First-principles data

According to r²SCAN, BaPdRhCd (space group Pmn2₁, No. 31) (remark: doubtful: the cell and its end members may not have kept one structure) has a mixing enthalpy with respect to Pmmn BaPd₂Cd and Pmmn BaRh₂Cd of 36.86 meV atom⁻¹. At the r²SCAN level, substitutional Au on the Ge site in stannite copper zinc germanium selenide (space group I-42m, No. 121) (1 out of 4) shows a cell parameter a of 5.612 Å, a c-axis length of 11.11 Å, an average bond length at the dopant site (4 nearest neighbors) of 2.520 Å and a per-atom volume change ΔV/V_0 of 0.479 %. According to HSE, In₈P₄As₃Sb (space group P3m1, No. 156) has a computed energy gap between occupied and unoccupied states of 0.016 eV and a computed widest gap in the density of states around E_F of 0.235 eV. According to GGA-PBEsol, substitutional Zn on the Ni site (5-fold site) in TiNi₂Si₃ (space group I4/mmm, No. 139) (1 out of 16) (remark: doubtful: it relaxed to a cell whose proportions differ from the given one's by over 8%) has a substitution energy E_sub of 2.74 eV. According to LDA, Co₂NiPtCu₆ (space group Pm, No. 6) has a computed VBM–CBM gap of 0.00 eV. According to mBEEF, LaNiSb (space group P63/mmc) has a density of states within about 0.4 eV of the Fermi energy of 0.507 states/eV per atom. At the BLYP level, substitutional Al on the Cd site in CdP₂ (cadmium diphosphide) (space group Pna2₁, No. 33) (1 out of 8) shows a computed widest gap in the density of states around E_F of 1.286 eV and a computed energy gap between occupied and unoccupied states of 0.000 eV. In the lab, undoped CdP2 (phase not stated) shows a band gap of 1.93 eV (approximate). At the N12 level, the trirutile lithium hexafluorogermanate (100) surface (slab thickness = 9.2 Å) shows an E_vac − E_VBM of 7.98 eV. According to r²SCAN, LiSrSb (space group P4/nmm, No. 129) has a bulk modulus of 36 GPa. According to MACE-MPA-0 (machine-learned potential), the Sc₃Pt₂Ga₃ (10-10) surface (space group P-62m, No. 189) (slab thickness = 18.3 Å) has a surface energy σ of 1.42 J m-2. At the optB88-vdW level, substitutional O on the N site in a sheet of ZrNCl (zirconium nitride chloride) (1 out of 8) (remark: doubtful) shows a cell spin magnetic moment of 0.323 μ_B and a largest atomic spin magnetic moment of 0.038 μ_B. At the r2SCAN+SOC level, the TaMo₈ (100) surface (space group I4/mmm, No. 139) (slab thickness = 9.4 Å) (remark: doubtful) shows a density of states within about 0.2 eV of the Fermi energy of 0.917 states/eV per atom.